Simulation summary

When an O atom (bonded to V) of gaseous trichlorooxovanadium (VOCl3) (isolated gas-phase molecule) is calculated with r2SCAN+rVV10, the d_O-V is 1.56 angstrom.